Within RPBE//r²SCAN+rVV10, the reaction Zr(CH3)2* + F* + CH4(g) → Zr(CH3)3* + HF(g) at a top Zr atom (originally bonded to 6 F) on β-ZrF4(-111) surface (in-plane supercell area: 1.80 nm2) (remark: not checked against measurements) is found to have a reaction energy of the ligand's uptake of 2.87 eV. Within PBE0-D3(BJ)/SMD//B3LYP-D4, the attack of HF2⁻, accompanied by NH4⁺, that cleaves the Si–O bond of SiF3-OSiH3 (a molecular model of SiO2) in water (1 M pre-complexed etchant, +3 explicit H2O, associative route) (remark: this method missed its lab check) is found to have a Gibbs energy of the product complex relative to the separated reactants (25 °C) of -24.8 kJ/mol. Within HSE06 ΔSCF on r²SCAN geometries, an O atom (of a hydroxyl; neighbours Zn at 2.01 Å (which has 4 O), Ga at 2.04 Å (5 O), Zn at 2.23 Å (5 O); H at 0.987 Å; 0.99 Å from the defect) at interstitial H (charge +1; as a hydroxyl; nearest metals In at 2.5 Å, Zn at 2.5 Å, Zn at 2.5 Å, Ga at 2.7 Å and Ga at 3.0 Å) in a-In–Ga–Zn–O with cation ratio In:Ga:Zn = 3:1:2 (remark: a learned potential made the glass; without the cell's charged background, about 0.2 eV higher per unit of positive charge) is found to have a core-level O 1s binding-energy shift (relative to its element's mean in the defect-free film) of 1.35 eV. Within DD-RSH-CAM, S on the O site in orthorhombic Si2ON2 (Cmc21, #36) is found to have a lowest stable charge of -2 e. InP:Te (F-43m, N_Te = 6.1×10²⁰ cm⁻³, 3.12% of P sites) (neutral dopants in a periodic supercell, lattice constants fixed at the undoped r2SCAN+rVV10 values, without SOC) was studied in HSE06 on r²SCAN geometries (remark: not checked against measurements), where its number of free electrons per dopant equals 1 and its calculated band gap of the undoped host equals 1.393 eV. Within HSE06-D3(BJ)//r²SCAN+rVV10, the reaction Hf(NMe2)* + F* + HNMe2(g) → Hf(NMe2)2* + HF(g) at a top Hf atom (originally bonded to 6 F) on amorphous form of HfF4 (in-plane supercell area: 1.39 nm2) (remark: not checked against measurements; one site of one small amorphous model) is found to have a reaction energy of the ligand's uptake of 1.10 eV. single Cs adatom on a defect-free, free-standing h-BN monolayer was studied in rev-vdW-DF2 on r²SCAN+rVV10 geometries (remark: the same calculation in r2SCAN+rVV10 missed its lab check), where its binding energy (at its deepest site, against the free atom, positive if bound) equals 0.30 eV and its energy relative to the free atom (at the transition state for passing through) equals 12.86 eV. gaseous W(CO)2⁺ (cation of: dicarbonyltungsten) was studied in ωB97M-V//ωB97X-D3(BJ) (remark: a ground state's spin is unsure), where its ground-state spin multiplicity equals 4. Within r²SCAN-D4//ωB97X-D3(BJ), the gas-phase ion-pair formation e⁻ + GeHI3 → GeHI2⁺ + I⁻ + e⁻ (remark: not checked against measurements) is found to have a thermochemical threshold energy at 0 K of 7.10 eV. Within DFT (r2SCAN), an In atom (bonded to 6 O; 3.02 Å from the defect) at interstitial H (charge -1; as H on metal; nearest metals Ga at 1.5 Å, Ga at 3.0 Å, In at 3.0 Å, Ga at 3.1 Å and Ga at 3.2 Å) in amorphous indium-gallium oxide (3:1 In:Ga) (remark: not checked against measurements; a learned potential made the glass; usually not the lowest form at this charge; without the cell's charged background, about 0.2 eV higher per unit of positive charge; with the core hole its sign may differ) is found to have an initial-state In 1s binding-energy shift (relative to its element's mean in the defect-free film) of 0.07 eV and an initial-state In 1s binding-energy shift (relative to the same atom without the defect) of 0.09 eV. Bi on the Zn site in ZnO (charge state +1, free-carrier scattering neglected, defect concentration 1 × 10²⁰ cm⁻³) was studied in HSE06 (partly with r²SCAN force constants) + T-matrix and Boltzmann transport (remark: the same calculation in r2SCAN missed its lab check on dopants that give free carriers; the defect's scattering is probably a little low), where its mean phonon-defect scattering rate (1.5 THz) equals 340 ns⁻¹, its mean phonon-defect scattering rate (2 THz) equals 72 ns⁻¹, its mean phonon-defect scattering rate (3 THz) equals 48 ns⁻¹ and its mean phonon-defect scattering rate (4 THz) equals 50 ns⁻¹. A C atom (bonded to H and 2 C, and to Mo of the surface; one of 2 alike) of intact adsorbed Pt(MeCp)Me3 on clean Mo(110) (at a coverage of 0.89/nm²) was studied in RPBE ΔSCF on r²SCAN+rVV10 geometries (remark: its lab check passed, but had no case like this; partly dissociated, with a bond stretched by over 18%), where its core-level C 1s binding energy (from the Fermi level, calibrated to one measured line) equals 283.59 eV.